{"compound": "ordered Hf₀.₅Zr₀.₅O₂", "space_group": "Pc", "system": "Sc on the Hf site complexed with C on the O site, polar orthorhombic phase, Hf and Zr in alternate (001) planes, charge 0, spin 1/2, on the O site with 2 Hf and 1 Zr at a mean 2.11 Å, about C1 symmetry, nucleus: Sc with 6 O at 2.03 to 2.28 Å and 1 C at 2.26 Å, part of the defect, 2.26 Å from the atom with the most spin", "method": "HSE06", "remark": "transition-metal guests' couplings missed their lab check; this charge is never the stable one", "⁴⁵Sc isotropic hfc constant [MHz]": -8.60, "axial ⁴⁵Sc HFC parameter b (A∥ = A_iso + 2b) [MHz]": 3.02}